Computed values

crystal; symmetry; system; functional; remark; formation energy [eV/atom]
Pb₂VLiO₆; #146; -; AM05; doubtful: it includes the strain energy of another functional's geometry; -1.71
ordered Cd₀.₅Hg₀.₅O; #122; -; r2SCAN meta-GGA; -; -0.70
SnMoS₂Te₂; #164; -; BEEF-vdW; -; -0.19
Hg3P2; P42/nmc; -; DFT (PBEsol); -; 0.20
As₃Al₂N₃P₂; #8; -; PET-OMat-S (machine-learned potential); -; -0.06
Ga₃BP₄; #121; I4̄2m site ordering; r2SCAN meta-GGA; -; -0.40
AlPdZr; #74; -; DFT (PBEsol); -; -0.75
Sn₂PdPt₃Y₂; #156; -; HSE06 hybrid DFT; -; -1.17
AuRh₅; #123; -; PET-OMat-S (machine-learned potential); -; 0.06
ZnAu₄Hf; #12; -; vdW-DF-cx; doubtful: it includes the strain energy of another functional's geometry; -0.41
RbCs₂AsF₆; #225; -; DFT (PBEsol); -; -2.55
Y₃AgAs₂Te₂; #115; -; revTPSS; doubtful: it includes the strain energy of another functional's geometry; -0.91